| formula | symmetry | case | theory | remark | result |
|---|---|---|---|---|---|
| rhombohedral Zr6TiN7 | R-3m | - | LDA | - | density of states within about 0.4 eV of the Fermi level 0.336 states/eV per atom |
| colquiriite-type LiCaCrF6 | - | ferromagnetic configuration | GGA-PBEsol | - | largest spin moment on one atom 2.796 μB |
| SnHgSe2 | P-6m2 | on the lattice of PbHgSe2 | LDA | doubtful | density of states within about 0.2 eV of the Fermi level 0.075 states/eV per atom |
| monoclinic GaAl3O6 | Cm | - | mBJ | - | hole mass (harmonic mean over directions) 4.211 m_e |